Calculated properties

Formula & Symmetry & System & Functional & Remark & Result \\
\hline
trigonal Rh$_2$CaBa$_3$O$_9$ & P-3m1 & Co substitutional on Rh (Co$_{Rh}$), substitution level 1/4 & PBEsol & - & spin polarisation near the Fermi level -30.73 % \\
tetragonal Co$_4$Y$_2$Si$_3$P & P4mm & neutral missing Y atom (v$_{Y}$) (next to 8 Co, 4 P and 4 Si), 40 atoms per supercell & PBEsol & doubtful: the average over energy may be far from the value at the Fermi level itself, and can even change the other way & spin polarisation near the Fermi level 3.37 % \\
cubic FeBaO$_3$ & Pm-3m & - & r2SCAN & doubtful & spin polarisation near the Fermi level 35.07 % \\
La2Cu2O5 & Pbam & Gd substituting for La, 1 in 8 & r2SCAN & - & spin polarisation near the Fermi level 14.51 %; largest spin moment on one atom 6.927 μB \\